Calculated properties

compound	space group	case	method	remark	result
Zn3Te2Se	Imm2	temperature: 900, bands: hse06, doping: 19	r2SCAN's bands fitted to HSE06's (with spin-orbit coupling)	-	band gap of the bands used, in HSE06 with spin-orbit coupling, negative for an overlap 1.91 eV
ZnScGaO$_4$	P2/m	-	a symmetry test for piezoelectricity	-	largest harvesting figure e31,f²/ε 0.0 GPa; hydrostatic piezoelectric coefficient 0.0 pC/N; largest piezoelectric shear coefficient 0.0 pC/N; largest coupling of a shear thickness vibration 0.0 %
Li$_2$SnSe$_3$	Cc	(110) surface plane	r2SCAN+rVV10	-	surface energy 0.44 J/m²
MgCd$_2$Te$_3$	Cc	-	MPB, on r2SCAN with the gap of HSE06	-	shortest wavelength at which a waveguide's dispersion is anomalous 910 nm
LaScPt	P4/nmm	-	r2SCAN, with independent particles	-	film's extinction coefficient k at 193 nm 1.98; film's refractive index n at 193 nm 1.14; thickness for an optical density of 3 at 193 nm 56 nm
Ti$_3$Pd$_2$	I4/mmm	-	r2SCAN	-	largest atomic moment 0.75 μB; magnetisation 0.00 T; size of the spin polarisation at Fermi level 0.00 %; lead of parallel spins over the best other order -6 meV per magnetic atom
YNiF$_5$	C2/c	-	r2SCAN+U	-	density 4.03 g/cm³; energy above competing phases 69 meV/atom
KNdMnWO6	P21	-	r2SCAN+U	4f moments left out	net moment 0.00 μB per atom
ScTe5	Cmcm	-	HSE06	-	energy of formation -0.55 eV per atom
keutschite (AgCu$_2$AsS$_4$)	-	(110) surface plane	r2SCAN	may be polar	surface energy 0.38 J/m²
NaNbS$_2$	P6$_3$/mmc	-	HSE06	-	energy of formation -1.39 eV per atom
CuZnW$_2$O$_8$	P-1	-	r2SCAN+U	the magnetic order is undecided	largest atomic moment 0.70 μB; magnetisation 0.09 T; lead of parallel spins over the best other order -1 meV per magnetic atom